We ran a collision-limit estimate on r²SCAN-D4//PBE0-D3(BJ) on the gas-phase reaction SiBr → Si + Br (remark: not checked against measurements) and found that its log10 of an upper bound on the high-pressure rate constant in s⁻¹ (200 °C) is -26.0, its log10 of an upper bound on the high-pressure rate constant in s⁻¹ (300 °C) is -18.9 and its log10 of an upper bound on the high-pressure rate constant in s⁻¹ (400 °C) is -13.9.
We ran RPBE on r²SCAN+rVV10 geometries on a wurtzite-structured AlN(0001) thin film with molybdenum-terminated MoN(0001) top and bottom electrodes shorted together (monodomain ferroelectric 8 cation layers thick, NiAs-type MoN constrained to its in-plane lattice, abrupt interfaces) (remark: not checked against measurements) and found that its out-of-plane electric field in the film (negative if it opposes the polarization) is 3.7 MV/cm.
We ran r²SCAN ΔSCF on r²SCAN+rVV10 geometries on an O atom (in CO; bonded to C) of reacted CO (inserted into a surface Si-Si bond) on Si(100)-(2×1), with one OH and one H on each dimer, and every OH on the same side of the row (coverage 0.85 per nm²) (remark: not checked against measurements; other products may be lower) and found that its initial-state part of the O 1s shift (relative to O bonded to C in gaseous CO) is -2.46 eV.
We ran RPBE on r²SCAN geometries on the fault with slip vector ½ × 1/6[112̄] on (111) in a random fcc Ir₀.₅Pt₀.₅ alloy (no solute enrichment or depletion) (remark: not checked against measurements) and found that its generalized stacking fault energy is 368 mJ/m².
We ran harmonic transition-state theory on optB88-vdW//rev-vdW-DF2 on the reaction Ru(cymene)(tmm)* → Ru(cyclo[C(C(CH3)2)CHCHC(CH3)CHCH])(tmm)* + H* on Ru(0001) precovered with 5.0 H per nm² (1.59 nm² cell, cymene: p-cymene, tmm: trimethylenemethane) (remark: the same calculation in rev-vdW-DF2 missed its lab check on clean surfaces' barriers; the search may have missed a lower arrangement of the layer; any barrier to entering the layer is left out; may be too fast, as any rise to the separated fragments isn't counted) and found that its log10 of the reaction probability per collision from the gas (300 °C, if the layer doesn't block it) is 0.0.
When a B-for-C substitution complexed with a B-for-C substitution in 4H-silicon carbide (4H polytype, charge +1, spin 1/2, on the quasi-cubic site of C and the quasi-cubic site of C, about C1 symmetry, nucleus: C with 4 Si at 1.88 to 1.90 Å, 3.24 Å from the atom with the most spin) is calculated with DD-PBE0 on HSE06 geometries (remark: probably depends on the cell's size), the isotropic ¹³C hyperfine coupling a is 3.47 MHz, the axial ¹³C hyperfine coupling b (A∥ = a + 2b) is 4.79 MHz and the net spin on the atom (in its Voronoi cell) is 0.041 electrons.
We ran DFT-HSE06 on Ta₃Ga₂ (P4/mbm) (structure optimized with r2SCAN) and found that its mean Fermi velocity is 6.80 ×10⁵ m/s.
We ran DFT-PBEsol on the band of the O-H stretch of OH bonded to Ga (one mode per cell) at the reacting site after the step H2O(g) → OH* + H* (at two bonded surface atoms (bare Ga and bare N)) on clean GaN(10-10) (1.3 nm² cell) (remark: not checked against measurements; the product may have lower forms) and found that its infrared intensity (per cell, field normal to the surface) is 0.3 km/mol.